Computed values

Q: What does HSE06 hybrid DFT give for NiAu₅ (100) (C2/m) (8.7 Å slab)?
A: The density of states within about 0.2 eV of the Fermi level is 0.374 states/eV per atom.

Task: estimate the GGA-PBEsol result for PdNi₂Ge₂ (010) (Pm) (9.2 Å slab).
Answer: density of states within about 0.2 eV of the Fermi level 0.566 states/eV per atom